First-principles data

According to transition-state theory on r2SCAN+rVV10 (no better than guessing on published processes), the initial uptake of Si2Cl6 after the inhibitor aniline (100 Pa; a full layer wherever it stays) on bare W(110) against amorphous Si₃N₄ having 4.3 NH₂ and 4.3 NH sites per nm² (precursor partial pressure 10 Pa) (remark: this method missed its lab check on sticking probabilities; first steps on ideal surfaces, not a film's selectivity; one patch of a glass that a learned potential made; the slab has a lower form; this approach missed its lab check on selectivity; uptake on W(110) is rough) has an orders of magnitude by which uptake on W(110) is faster than on Si₃N₄ at 250 °C of 1.7 and an orders of magnitude by which uptake on W(110) is faster than on Si₃N₄ at 400 °C of 2.3.